Formula & Space group & Case & Functional & Result & expt. \\
\hline
rhombohedral NiCN$_{2}$ & R$\bar{3}$m, No. 166 & - & r2SCAN+rVV10 & ρ 4.22 g/cm3; formation energy ΔE$_{cp}$ relative to the most competing phases 31 meV per atom; cohesive energy E$_{c}$ 5.55 eV/atom & - \\
zinc-blende CdSe & F$\bar{4}$3m, No. 216 & treated as non-magnetic & r²SCAN & ρ 5.52 g/cm3; cohesive energy E$_{c}$ 2.57 eV/atom & CdSe (P63mc): cohesive energy = 484 kJ/mol (heats of formation); CdSe (zinc blende, F-43m): density = 5.66 g/cm³ \\